{"formula": "SiO2 (amorphous, surface OH: 4.1 nm⁻²)", "case": "band of the O-H stretch of weakly hydrogen-bonded OH bonded to Si (one mode per cell) at the reacting site before the step O-H* + (O)2Hf(C5H5)(NMe2)* → (O)3Hf(C5H5)* + HNMe2 (earlier: HfCp(NMe2)3 binds at O-H and loses NMe2 as HNMe2, then the grafted group loses NMe2 as HNMe2 to another O-H), in-plane cell area of 1.5 nm²", "xc": "rev-vdW-DF2", "remark": "not checked against measurements; one small patch, and a learned potential made the glass", "integrated IR absorption intensity per cell, polarised along the surface normal [km/mol]": 0.4}